First-principles data

gaseous Co(SiCl3)(CO) (name: carbonyl(trichlorosilyl)cobalt) was studied in binary-encounter-Bethe (BEB) theory on Hartree-Fock orbitals with an ωB97M-V threshold (remark: not checked against measurements; its ionization threshold is unsure; Hartree-Fock's electronic state may differ from DFT's), where its peak electron-impact TICS equals 17.5 Å² and its E(σ_max) for electron-impact ionization equals 77 eV. Within r2SCAN+rVV10, a full inhibitor layer of butanoic acid (bound by nPrCOOH + OH* → C4H7O2* + H2O) on amorphous Al2O3 with 7.2 OH/nm² (in-plane cell area 1.11 nm², areal density of 4.5 molecules/nm²) (remark: one patch of a glass that a learned potential made; the slab has a lower form) is found to have a largest opening diameter after removal of the most weakly bound molecule of 3.8 Å, a fraction of surface area covered by the molecules' vdW spheres of 0.96, a maximum pinhole diameter of 1.0 Å and an average adsorbate height above the surface (to the top atom of each molecule) of 4.4 Å. Within rev-vdW-DF2//r2SCAN+rVV10, the reaction Hf(OCH3)3* + F* + Si(CH3)3(OCH3)(g) → Hf(OCH3)4* + SiF(CH3)3(g) at a top Hf atom (originally bonded to already come out onto the surface, 6.3 Å from its site, and has 6 F) on m-HfO2(-111) fluorinated to 18.3 F per nm² (restructured surface, 1.31 nm² supercell) (remark: not checked against measurements; includes a rearrangement of the surface; the surface has many rebuilt forms, and lower ones may exist; the surface is metastable, as it has a lower form) is found to have a ligand uptake energy (negative = exothermic) of -0.27 eV. Within DFT-r2SCAN, interstitial H in amorphous In-Ga oxide (In:Ga = 1:1) (180-atom sample no. 6, Fermi level at the conduction band minimum, against ½H2) (remark: a learned potential made the glass; not checked against measurements) is found to have a defect formation energy at the lowest-energy site, q = +1 of -1.16 eV and a formation energy E_f at the most favorable site for charge -1, with the -1 state restricted to the hydride of 1.11 eV. interstitial hydrogen in an m-HfO2(010) stack contacted on both sides by TiN(001) electrodes (in the electrode, 3.1 Å from interface 1, 9.4×10¹³ cm⁻²) was studied in LAK (remark: one site in one model; only its sign was checked against measurements), where its Δφ_bn (positive if EWF rises) equals 0.02 eV. Within harmonic transition-state theory on RPBE//rev-vdW-DF2, the reaction cyclo[CCHCHCHCHCH]* → cyclo[CCCHCHCHCH]* + H* on Ir(211) is found to have a log10 of the forward rate coefficient in s⁻¹ at 200 °C of 3.7, a log10 of the forward rate coefficient in s⁻¹ at 300 °C of 5.4, a log10 of the forward rate coefficient in s⁻¹ at 400 °C of 6.6 and a log10 of the backward rate constant in site⁻¹ s⁻¹ at 300 °C and unit coverages of 2.1. TlAuLi2 (F-43m) (r²SCAN geometry) was studied in DFT-r2SCAN (remark: the lattice has imaginary phonons at 295 K in one or more functionals), where its Fermi velocity averaged over the Fermi surface equals 11.0 ×10⁵ m/s. the gas-phase reaction Al(CH3CH(CH2)CH3)Cl2 → AlCl2 + CH3CH(CH2)CH3 was studied in ωB97M(2)//PBE0-D3(BJ) (remark: not checked against measurements), where its heat of reaction, ΔH, at 298 K equals 338.7 kJ/mol. Within ωB97M-V//ωB97X-D3(BJ), the gas-phase dissociation ZnEt(NiPr2) → Zn(NiPr2) + C2H5 (remark: not checked against measurements) is found to have a bond dissociation energy at 0 K of 3.04 eV. the reaction 5 Al(C2H5)3(g) + TaI5(g) → Ta(s) + 5 Al(C2H5)2I(g) + 5/2 C2H4(g) + 5/2 C2H6(g) was studied in ωB97M(2) with measured sublimation enthalpies (remark: the same calculation in ωB97M-V missed its lab check), where its ΔH_r at 298 K equals -2.09 eV. Within harmonic transition-state theory on RPBE//rev-vdW-DF2, the surface reaction MoCl5_ads → MoCl4_ads + Cl_ads on Mo(110) with 3.6 × 10¹⁴ cm⁻² of preadsorbed CH3 (simulation cell of 1.12 nm² in the surface plane) (remark: a bond is so stretched that an adsorbate may be little more than its pieces; an adsorbed state may be short-lived; it may split as it lands; the saddle has no imaginary mode on a rigid slab; the layer rearranges into a higher form than its reference, and a lower one may exist; may be too fast, as any rise to the separated fragments isn't counted) is found to have a log10 of the forward rate coefficient in s⁻¹ at 200 °C of 9.1, a log10 of the forward rate coefficient in s⁻¹ at 300 °C of 9.7 and a log10 of the forward rate coefficient in s⁻¹ at 400 °C of 10.1. A loss peak (mostly the Si-H stretch of SiH bonded to three Si) in the infrared difference spectrum (after less before, reacting groups only, field normal to the surface, 20 cm-1 line width) of the step Cl* + H* → HCl(g) (at two bonded surface atoms (Si-Cl and Ge-H)) on otherwise H-terminated Si(110) (lateral cell size 1.3 nm²) was studied in r2SCAN+rVV10 (remark: not checked against measurements; this method's intensities are noisy on Si and Ge, and weak ones by twofold or more; the product may have lower forms), where its lost infrared intensity, normalised to one cell and quoted for a single line of matching height equals 15 km/mol. an isolated neutral Kr–W atom pair (lowest state found, E(AB) − E(A) − E(B)) was studied in scalar-relativistic r2SCAN (remark: not checked against measurements; lacks spin-orbit coupling, which matters here), where its potential energy of interaction with the atoms 3 Å apart equals 0.096 eV and its potential energy of interaction with the atoms 3.25 Å apart equals 0.019 eV. Within r2SCAN on r2SCAN+rVV10 geometries, a surface In atom (bonded to 4 O, and to O of the adsorbate; 1.2 Å below the adsorbate-free surface's top heavy atom) beside intact adsorbed RuO4 on clean a-InGaZnO4 slab (adsorbed at an areal density of 0.86/nm²) (remark: one small patch, and a learned potential made the glass) is found to have a Bader charge on In in the ground state of 1.88 e and an In Bader charge (core-hole state, incl. hole charge) of 2.33 e. Within transition-state theory on HSE06-D3(BJ)//r2SCAN+rVV10, (tert-butyl)(dimethylamino)dimethylsilane adsorbed on methylated amorphous SiO2 with 2.8 Si-CH3/nm² and 1.4 OH/nm² (model of SiOCH) (cell footprint 1.45 nm², gas pressure set to 10 Pa) (remark: not checked against measurements; one patch of a glass that a learned potential made; the slab may have a lower form) is found to have a log10 of the equilibrium site occupancy (fraction of sites) by the intact molecule at 250 °C, neglecting reactions of -7.0. Within HSE06 on r2SCAN geometries, an O atom (bonded to 1 In and 2 Ga; to 1 In, 2 Ga and 1 Zn without the defect; 2.15 Å from the defect) at an O vacancy (charge 0; the missing O was bonded to 2 In, 1 Ga and 1 Zn; nearest metals Zn at 1.4 Å, In at 2.3 Å, In at 2.4 Å, Ga at 2.4 Å and Zn at 3.5 Å) in a-In–Ga–Zn–O with cation ratio In:Ga:Zn = 2:1:1 (remark: such values missed their lab check; a learned potential made the glass; it may ionize in a larger cell) is found to have a nuclear quadrupole coupling constant C_Q of ¹⁷O of -4.01 MHz.